Calculated properties

Formula & Symmetry & Case & Functional & Remark & Result & expt. \\
\hline
orthorhombic AsGaS₂Te & Imm2 & - & GGA-PBEsol & - & atomic volume 26.3 Å^3/atom & - \\
LaNiHgSi & Cmmm & +2% biaxial strain in the (001) plane & GGA-PBE & - & longest Si–X distance (X = first-shell neighbor) 2.529 Å; strain along the (001) plane normal -2.028 % & - \\
argutite (GeO$_{2}$) & - & - & GGA-PBEsol & - & lowest zone-center optical phonon frequency (negative if imaginary) 150.7 1/cm & - \\
MoB2 & P63/mmc & - & r²SCAN & - & Debye temperature Θ$_{D}$ from the average sound velocity 906.4 K & MoB2 (phase not stated): Debye temperature = 534 K (calorimetric, low-temperature heat capacity) \\
TiSeTe & P-3m1 & under biaxial strain of +1% in the (0001) plane & LDA & - & atomic volume 23.7 Å^3/atom & - \\
wurtzite ZnO & P63mc & - & MS2 & - & calculated E$_{g}$^dir 0.729 eV & band gap = 3.4 eV (0 K) \\
Sn$_{2}$ZrGeO$_{8}$ & Pmm2 & - & GGA-PBE & - & heat of formation -1.87 eV/atom & - \\
BaMn$_{2}$Bi$_{2}$ & I4/mmm & - & GGA-PBEsol & - & net magnetic moment μ 0.00 μB/atom & - \\
In$_{2}$AuSb$_{3}$ & Imm2 & at the lattice parameters of In$_{2}$GaSb$_{3}$ & r²SCAN & - & mean distance to the closest neighbouring atom 2.721 Å; average Au-site bond length (4 nearest neighbors) 2.664 Å & - \\
V$_{3}$Mn$_{3}$Sn$_{2}$ & P-6m2 & (0001)-plane biaxial strain: +1.6%, cell clamped out of plane & GGA-PBEsol & - & mean distance to the closest neighbouring atom 2.543 Å; smallest first-neighbour distance of vanadium 2.452 Å; longest V–X distance (X = first-shell neighbor) 3.131 Å & - \\
TiS$_{2}$ & P-3m1 & (0001)-plane biaxial strain: +2.4%, cell clamped out of plane & r2SCAN+rVV10 & - & calculated E$_{g}$^dir 0.624 eV & - \\
α-Si$_{3}$N$_{4}$ & P31c & - & PBE+D2 & doubtful: it includes the strain energy of another functional's geometry & heat of formation -1.19 eV/atom & formation enthalpy = -828.9 kJ/mol (α) \\